formula; case; method; result
transition state 2 for aqueous-phase rupture of the Hf–O bond by HF plus H3O⁺ in a Hf(OH)3-OHf(OH)3 cluster representing HfO2; "3 further explicit waters, etchant at 1 mol/L, its parts already together, a path on which the metal first binds the new group; at this point: Hf-O breaks"; ωB97M-V/SMD//B3LYP-D4; WBI of the Hf–O bond to the leaving group 0.12
the second transition state in the aqueous cleavage of the Hf-O bond of Hf(OH)3-OHf(OH)3 (a cluster model of HfO2) by HF2⁻; "6 further explicit waters, etchant at 1 mol/L, a path on which the metal first binds the new group; at this point: Hf-F forms"; ωB97M-V/SMD//B3LYP-D4; "WBI of the Hf–O bond to the leaving group 0.52; IAO charge on the central Hf atom 1.77 e; leaving O atom charge (IAO) -0.81 e; WBI(Hf–F, forming) 0.10"
third transition state (TS3) in the mechanism by which H3PO4 breaks the Hf–O bond of Hf(OH)2F-OHf(OH)3 (a cluster representing HfO2) in water; "3 further explicit waters, etchant at 1 mol/L, a path on which the metal first binds the new group; at this point: Hf-O breaks"; ωB97M-V/SMD//B3LYP-D4; "WBI of the Hf–O bond to the leaving group 0.04; leaving O atom charge (IAO) -0.79 e"